Simulation summary

According to SevenNet-0+D3(BJ) (machine-learned potential), W2SSeTe2 (space group P3m1) (+3% biaxial strain in the (0001) plane, other dimensions held) (remark: without LO-TO splitting) has a maximum zone-center phonon frequency (no LO-TO splitting) of 316 cm^-1. At the GGA-PBE level, wurtzite tin monocarbide (remark: doubtful) shows an average electronic part of the relative permittivity of 10.15 and an orientationally averaged refractive index in the long-wavelength limit of 3.185. According to GGA-PBE, WGeSi (space group I4mm) has a length of lattice vector a of 3.286 angstrom, a unit-cell parameter c of 8.081 angstrom, a volumetric mass density of 10.83 g/cm3 and a mean nearest-neighbour (NN) spacing of 2.648 angstrom. According to MACE-MPA-0 (machine-learned potential), Nb2Mo4N3 (space group C2/m) (remark: without LO-TO splitting) has a maximum zone-center phonon frequency (no LO-TO splitting) of 487 cm^-1. According to vdW-DF-C09, SbTaS2Se2 (space group P-6m2) (uniaxial strain ∥ [11-20]: +1%) has a D(E) averaged from about 0.2 eV below to about 0.2 eV above E_F of 0.617 states/eV per atom. According to rVV10, MgSnO2 (space group P4mm) has a volume of 18.0 Å³ per atom. At the HSE06@PBE level, Ba2F3Cl (space group R3m) shows a calculated direct gap E_g,dir of 7.447 eV. According to rev-vdW-DF2, wurtzite zinc monoxide (space group P63mc) has a bulk elastic modulus of 137 GPa. Experiment gives it a bulk modulus of 141.1 GPa (zincite, adiabatic).